We ran r2SCAN+rVV10 on V2MoSe2S4 (space group P3m1) and found that its degree of transport spin polarisation is 1 %.

When Np3CrK3S8 (space group R-3m) is calculated with r2SCAN+rVV10, the degree of transport spin polarisation is 100 %.

We ran DFT (r2SCAN) on CaNb3O8 (space group Cm) and found that its degree of transport spin polarisation is 12 %.

We ran r2SCAN+rVV10 on Au2CeCl6 (space group C2/c) and found that its degree of transport spin polarisation is -24 %.

When MnYbFrSe3 (space group Cmcm) is calculated with r2SCAN+rVV10, the degree of transport spin polarisation is 100 %.

When CrPuS3 (space group Pnma) is calculated with DFT (r2SCAN), the degree of transport spin polarisation is 100 %.

We ran r2SCAN+U on Tl2Pu2Br7 (space group Cmmm) and found that its degree of transport spin polarisation is 100 %.

When AlPtSr2O6 (space group R-3m) is calculated with DFT (r2SCAN), the degree of transport spin polarisation is -99 %.

We ran r2SCAN+U on Mn2NiBi3O9 (space group C2/c) and found that its degree of transport spin polarisation is 100 %.

We ran r2SCAN+U on Pu3RbO9 (space group P-1) and found that its degree of transport spin polarisation is 100 %.

We ran DFT (r2SCAN) on NpCo2Rb2S4 (space group C2/m) and found that its degree of transport spin polarisation is -100 %.

We ran r2SCAN+rVV10 on Rb2Pu3Se6 (space group C2/m) and found that its degree of transport spin polarisation is 100 %.

We ran r2SCAN+rVV10 on Cs3U3NpS8 (space group R-3m) and found that its degree of transport spin polarisation is 100 %.

We ran r2SCAN+rVV10 on Rb2Mn2USe6 (space group C2/m) and found that its degree of transport spin polarisation is 100 %.

We ran r2SCAN+U on Np2RbCl8 (space group P-1) and found that its degree of transport spin polarisation is 100 %.

When SnPu3Rb3Te8 (space group R-3m) is calculated with r2SCAN+rVV10, the degree of transport spin polarisation is -45 %.

We ran DFT (r2SCAN) on SrKF4 (space group I41/amd) and found that its degree of transport spin polarisation is -100 %.

We ran r2SCAN+U on Ce2Tl5F12 (space group C2/m) and found that its degree of transport spin polarisation is 100 %.

When Cs3Am2Cl8 (space group P-1) is calculated with r2SCAN+rVV10, the degree of transport spin polarisation is 100 %.

When Rb2Ni3InF12 (space group R-3m) is calculated with r2SCAN+U, the degree of transport spin polarisation is 100 %.

We ran r2SCAN+U+rVV10 on NiRbCs2Br6 (space group P-3m1) and found that its degree of transport spin polarisation is 100 %.

When CuCeF5 (space group C2/c) is calculated with DFT (r2SCAN), the degree of transport spin polarisation is -94 %.

We ran r2SCAN+rVV10 on TlCoPaSe3 (space group Cmcm) and found that its degree of transport spin polarisation is -100 %.

When NiBiSr2O6 (space group P21/c) is calculated with r2SCAN+U, the degree of transport spin polarisation is 100 %.